First-principles data

intermetallic ZrNb2 [Fd-3m], on the lattice of ZrV2 | DFT-r2SCAN | electronic density of states near the Fermi level (within about 0.2 eV): 1.294 states/eV per atom
MoReS2Te2 [P-6m2] | rev-vdW-DF2 | electronic density of states near the Fermi level (within about 0.2 eV): 0.313 states/eV per atom